We ran vdW-DF on a neutral indium-site vacancy (VIn) (next to 4 P) in In₂Ga₄P₅Sb (Cm, monoclinic) (36-atom simulation cell) (remark: doubtful) and found that its net μ_spin per cell is 0.472 μB and its largest local magnetic moment (spin contribution) is 0.108 μB.
When a (101) slab of In₂AlTe₄ (I4̄2m, tetragonal) (17.0 Å thick film) is calculated with TM (remark: doubtful: it includes the strain energy of another functional's geometry), the E_surf is 0.32 J m-2.
When FePdNi₄ (C2/m, monoclinic) is calculated with OFR2, the magnetic moment per atom is 0.97 Bohr magnetons per atom.
When neutral antisite hafnium on the tin sublattice (HfSn) in HfZrSn (Pnma, orthorhombic) (24-site supercell, all Δμ = 0 relative to the elemental phases) is calculated with OFR2 (remark: doubtful: it includes the strain energy of another functional's geometry), the formation energy E_f is 1.65 eV.